First-principles data

Al2O3 on 4H-SiC(0001), Al atom (bonded to 2 O at 1.77 to 1.94 Å, 1 C at 1.98 Å and 1 Al at 2.62 Å; 1.5 Å from the defect's centre; 1.2 Å into the amorphous Al2O3 from the interface at the C face (000-1) of 4H-SiC) at an O vacancy (charge 0; 1.8 Å into the amorphous Al2O3 from the interface at the C face (000-1) of 4H-SiC) in a stack
functional: r2SCAN ΔSCF on HSE06 geometries
remark: atoms' shifts narrowly missed their lab check; one small model of the interface; the frozen core made Al's shifts 12% off in test molecules
XPS binding-energy shift of Al 2p from the same atom's defect-free value: -0.65 eV

ZrSiO4 (space group I41/amd), Al on Si's site next to F on O's site, charge 0, atom: Al with 3 O at 1.70 Å and 1 F at 1.76 Å, part of the defect
functional: r2SCAN ΔSCF
remark: such values missed their lab check, which had only other elements
Al 2p binding energy minus that of aluminum substituting for silicon in charge state -1: 1.13 eV
initial-state Al 2p binding-energy shift with respect to the Al_Si defect with charge -1: 1.01 eV
final-state contribution to the Al 2p core-level shift relative to Al on the Si site in charge state -1: 0.12 eV

all-amorphous Al₂O₃-on-InGaZnO₄ stack, Al atom (bonded to 4 O at 1.75 to 1.99 Å; 3.8 Å from the defect's centre; 2.9 Å into the amorphous Al2O3 from the interface) at an O vacancy with added F (charge +1; 0.9 Å into the amorphous Al2O3 from the interface) in a stack
functional: HSE06 ΔSCF
remark: atoms' shifts narrowly missed their lab check; one small model of the interface; includes a wider rearrangement of the stack; atoms move off their sites; the frozen core made Al's shifts 12% off in test molecules
Al 2p binding energy shift relative to the average inside the defect-free amorphous Al₂O₃: 0.95 eV

Al₂O₃/Al₀.₂₅Ga₀.₇₅N(0001) interface, Al atom (bonded to 4 O at 1.74 to 1.85 Å; 3.3 Å from the defect's centre; 4.8 Å into the amorphous Al2O3 from the interface at the Ga face (0001) of Al0.25Ga0.75N) at interstitial H (charge +1; 4.9 Å into the amorphous Al2O3 from the interface at the N face (000-1) of Al0.25Ga0.75N) in a stack
functional: PBEsol ΔSCF on HSE06 geometries
remark: atoms' shifts narrowly missed their lab check; one small model of the interface; the glass has partly ordered; the frozen core made Al's shifts 12% off in test molecules
XPS binding-energy shift of Al 2p from the same atom's defect-free value: 0.36 eV
initial-state component of the Al 2p CLS vs. the same atom in the defect-free cell: 0.36 eV
ΔEB^final(Al 2p), screening term only, vs. the same atom without the defect: 0.00 eV

polar-oriented Al₀.₂₅Ga₀.₇₅N with Si₃N₄ overlayers, Al atom (bonded to 3 N at 1.80 to 2.06 Å and 1 Si at 2.55 Å; 2.7 Å from the defect's centre; 0.6 Å into the Al0.25Ga0.75N from the interface at the N face (000-1) of Al0.25Ga0.75N) at an N vacancy (charge -1; 3.3 Å into the Al0.25Ga0.75N from the interface at the N face (000-1) of Al0.25Ga0.75N) in a stack
functional: HSE06 ΔSCF
remark: atoms' shifts narrowly missed their lab check; one small model of the interface; the frozen core made Al's shifts 12% off in test molecules
Al 2p core-level shift relative to the mean binding energy inside defect-free Al₀.₂₅Ga₀.₇₅N: -0.99 eV

a-Al₂O₃/(2̄01) β-Ga₂O₃ heterostructure, Al atom (bonded to 4 O at 1.75 to 1.87 Å; 2.4 Å from the defect's centre; 0.1 Å into the amorphous Al2O3 from the interface) at an O vacancy with added H (charge +3; 1.6 Å into the amorphous Al2O3 from the interface) in a stack
functional: PBEsol ΔSCF on HSE06 geometries
remark: atoms' shifts narrowly missed their lab check; one small model of the interface; the glass has partly ordered; includes a wider rearrangement of the stack; atoms move off their sites; the passivant doesn't stay bonded at the defect; the frozen core made Al's shifts 12% off in test molecules
Al 2p binding energy shift relative to the average inside the defect-free amorphous Al₂O₃: 0.78 eV
initial-state component of the Al 2p binding-energy shift, referenced to the average peak position inside the pristine a-Al₂O₃: 0.93 eV
core-hole screening part of the aluminum 2p XPS peak shift from the mean position inside the defect-free amorphous Al₂O₃ layer: -0.15 eV

amorphous HfO2 between Ti3AlC(001) electrodes, Al atom (bonded to 1 O at 1.90 Å and 7 Ti at 2.61 to 3.11 Å; 3.2 Å from the defect's centre; in the electrode's outer plane) at Al on Hf's site (2.9 Å into the amorphous HfO2 from the electrode's outer plane) in a stack
functional: r2SCAN ΔSCF
remark: atoms' shifts narrowly missed their lab check; one small model of the interface; includes a wider rearrangement of the stack; the stack's own moments are left out; the frozen core made Al's shifts 12% off in test molecules
XPS binding-energy shift of Al 2p from the same atom's defect-free value: 0.89 eV

wurtzite aluminum nitride (space group P6₃mc, #186), S-C pair (SN–CN), charge 0, atom: Al with 1 C at 1.87 Å, 2 N at 1.87 Å and 1 S at 2.23 Å, 1.9 Å from the defect
functional: HSE06 ΔSCF on r2SCAN geometries
remark: such values missed their lab check, which had only other elements
Al 2p core-electron binding energy shift (ΔCEBE) relative to the pristine lattice: -0.62 eV

monoclinic ZrO2 (space group P21/c), Al on Zr's site next to Al on Zr's site, charge 0, atom: Al with 6 O at 1.84 to 2.20 Å, part of the defect
functional: r2SCAN ΔSCF
remark: such values missed their lab check, which had only other elements
Al 2p binding energy minus that of aluminum substituting for zirconium in charge state -1: -0.42 eV
initial-state Al 2p binding-energy shift with respect to the Al_Zr defect with charge -1: -0.47 eV
final-state contribution to the Al 2p core-level shift relative to Al on the Zr site in charge state -1: 0.05 eV

α-alumina, Zn-La pair (ZnAl–LaAl), charge -1, atom: Al with 6 O at 1.84 to 1.98 Å, 2.8 Å from the defect
functional: r2SCAN ΔSCF
remark: such values missed their lab check, which had only other elements
Al 2p core-electron binding energy shift (ΔCEBE) relative to the pristine lattice: -0.67 eV
Al 2p initial-state CLS vs. defect-free bulk: -0.64 eV
ΔEB(Al 2p) due to final-state effects (vs. the pristine host): -0.03 eV

wurtzite gallium nitride (space group P6₃mc, #186), Li-Al pair (Liᵢ–Al_Ga), charge +1, atom: Al with 4 N at 1.89 to 1.92 Å, part of the defect
functional: r2SCAN ΔSCF
remark: such values missed their lab check, which had only other elements
Al 2p binding energy minus that of aluminum substituting for gallium in charge state 0: 0.44 eV
initial-state Al 2p binding-energy shift with respect to the Al_Ga defect with charge 0: 0.43 eV
final-state contribution to the Al 2p core-level shift relative to Al on the Ga site in charge state 0: 0.01 eV

HZO (space group Pc, #7), W-Al pair (WHf–AlZr), polar orthorhombic phase, Hf and Zr in alternate (001) planes, charge +1, atom: Al with 6 O at 1.90 to 2.10 Å, part of the defect
functional: HSE06 ΔSCF on r2SCAN geometries
remark: such values missed their lab check, which had only other elements
Al 2p binding energy minus that of aluminum substituting for hafnium in charge state -1: 0.09 eV

all-amorphous Al₂O₃-on-InGaZn₄O₇ stack, Al atom (bonded to 4 O at 1.68 to 1.77 Å; 3.4 Å from the defect's centre; 1.5 Å into the amorphous Al2O3 from the interface) at In on Al's site (charge 0; 0.9 Å into the amorphous Al2O3 from the interface) in a stack
functional: HSE06 ΔSCF
remark: atoms' shifts narrowly missed their lab check; one small model of the interface; the frozen core made Al's shifts 12% off in test molecules
XPS binding-energy shift of Al 2p from the same atom's defect-free value: -0.28 eV